U3Ni4P4 (space group Immm) was studied in r²SCAN, where its magnetic moment equals 0.00 μB/atom. Within r2SCAN+rVV10, Ca3Cu2O4Br2 (space group I4/mmm) is found to have a magnetic moment of 0.00 μB/atom. Within r²SCAN, AuPu(PO4)2 (space group C2/m) is found to have a magnetic moment of 0.25 μB/atom. Within r2SCAN+U, NaNpSn2Cl8 (space group P-1) is found to have a magnetic moment of 0.33 μB/atom. Within r²SCAN, Ni5PtSe8 (space group F-43m) is found to have a magnetic moment of 0.05 μB/atom. Sr2La2CuMnO8 (space group Pmmm) was studied in r2SCAN+U, where its magnetic moment equals 0.00 μB/atom. Within r²SCAN, Y2Co7 (space group R-3m) is found to have a magnetic moment of 1.14 μB/atom. Experimentally, Y2Co7 (phase not stated) has a saturation moment per atom of 0.822 μB. AgScNpSe4 (space group Imma) was studied in r2SCAN+rVV10, where its magnetic moment equals 0.00 μB/atom. Within r2SCAN+rVV10, K2NbI8 (space group C2/m) is found to have a magnetic moment of 0.02 μB/atom. Within r2SCAN+U, PbNiMo2O8 (space group P-3m1) is found to have a magnetic moment of 0.17 μB/atom. Within r²SCAN, Co10B3Sb (space group Fm-3m) is found to have a magnetic moment of 0.76 μB/atom. Within r2SCAN+rVV10, CsAgCuCl4 (space group P21/m) is found to have a magnetic moment of 0.14 μB/atom. V6Cr3Mn (space group P21/m) was studied in r²SCAN, where its magnetic moment equals 0.00 μB/atom. Ba2Ca6Ir (space group Fm-3m) was studied in r²SCAN, where its magnetic moment equals 0.13 μB/atom. Within r²SCAN, Ni3RhPt4 (space group I4/mmm) is found to have a magnetic moment of 0.62 μB/atom. Within r2SCAN+rVV10, Ba5IrBr5 (space group C2/m) is found to have a magnetic moment of 0.00 μB/atom.